Computed values

We ran r2SCAN meta-GGA on ordered Ba<sub>1.5</sub>Sr<sub>0.5</sub>GeO<sub>4</sub> in Amm2 and found that its electron effective mass is 0.43 m_e.

We ran MACE-MPA-0 (machine-learned potential) on Ga<sub>4</sub>PdCo<sub>2</sub>Ir in R-3m and found that its elastic constant C44 is 29.02 GPa, its Poisson's ratio (Hill average) is 0.407, its longitudinal speed of sound in a polycrystal is 4.511 km/s, its transverse speed of sound in a polycrystal is 1.784 km/s and its elastic Debye temperature is 253.6 K.